NiFeSe2 (space group P-4m2); rev-vdW-DF2 (remark: not the ground state); magnetization M 0.36 μB/atom
SSe3SnTi (space group No. 156); PBE+D3(BJ); volume 22.7 Å³/atom